DFT results

[PET-MAD-S 1.6 (machine-learned potential)] Al5As3Sb2 (Imm2, No. 44), +3% biaxial strain in the (001) plane, other dimensions held: strain-induced change in total energy = 18.18 meV/atom, mean in-plane stress (negative in compression) = 3.610 GPa